DFT results

With HSE06+D3, we obtain for TiP2O6F2 [#147] (under 1.5 GPa) a lattice constant a of 5.163 Å, a lattice constant c of 5.893 Å, a density of 2.976 g/cm³, a mean distance to the nearest neighbour of 1.545 Å, a shortest distance from O to its first shell of neighbours of 1.499 Å and a longest distance from O to its first shell of neighbours of 1.499 Å. Calculations on TaWSi3C5 [P3m1] with DFT (r2SCAN) yield a lattice constant a of 3.146 Å, a lattice constant c of 13.53 Å, a density of 7.289 g/cm³ and a mean distance to the nearest neighbour of 1.941 Å.